Simulation summary

Task: estimate the DFT-PBEsol result for orthorhombic Ag1 Nb5 [Cmmm, no. 65] (-1.5% uniaxial strain along [100]).
Answer: V/N 17 A^3/atom

Q: What does DFT-PBEsol give for CeCoIrGe2 [I-4m2]?
A: The magnetic moment per atom is 0.1 μB per atom.

Task: estimate the HISS result for TiNb2 [Cmcm].
Answer: density of states N(E) averaged over approximately EF ± 0.2 eV 0.945 states/eV per atom

Q: What does TM give for tetragonal Au1 C2 K1 [P4/mmm, no. 123]?
A: The V/N is 23 A^3/atom.

Q: What does vdW-DF-cx give for monoclinic As1 La2 Pt2 Sb1 [C2/m, no. 12]?
A: The density of states N(E) averaged over approximately EF ± 0.4 eV is 0.377 states/eV per atom.

Task: estimate the DFT-PBEsol result for tetragonal O1 S1 Sb1 [I4/mmm, no. 139] (-2% uniaxial strain along [110]).
Answer: density of states N(E) averaged over approximately EF ± 0.2 eV 0.088 states/eV per atom, elastic strain energy 4.235 meV atom⁻¹ and uniaxial stress (tension positive) -4.057 GPa

Task: estimate the DFT-r2SCAN result for rhombohedral Mo1 Nb1 P3 V1 [R3, no. 146] (+0.8% biaxial strain in the (0001) plane).
Answer: lattice parameter a 5.663 Å, c-axis lattice parameter 9.566 Å, density 6.238 g/cm³, nearest-neighbor distance averaged over all atoms 2.450 Å, minimum first-shell coordination distance d_min of Nb 2.476 Å and distance from niobium to the furthest atom in its first coordination sphere 2.499 Å

Q: What does DFT-r2SCAN give for trigonal Ge1 Se3 Sr2 [P-3m1, no. 164]?
A: The computed band gap is 1.8 eV.

Task: estimate the PET-OMat-S (machine-learned potential) result for orthorhombic Al1 Au1 Ba1 Ga2 [Imm2, no. 44].
Answer: GH 28.73 GPa, modulus of elasticity (Hill average) 72.89 GPa, isotropic Poisson ratio (VRH) 0.269, polycrystalline P-wave velocity 3.568 km s⁻¹, S-wave velocity of the polycrystalline material 2.007 km s⁻¹ and Debye temperature (elastic) 232.7 K

Q: What does PBEsol+DMFT give for ScZrRuPt [F-43m]?
A: The computed band gap is 0.0 eV.

Task: estimate the DFT-PBEsol result for Ba2HFBr2 [P-4m2].
Answer: V/N 24 A^3/atom

Task: estimate the DFT-PBEsol result for rhombohedral Ge4 S6 Se1 Te1 [R3m, no. 160] (remark: without LO-TO splitting).
Answer: ω_max(Γ) 319 cm-1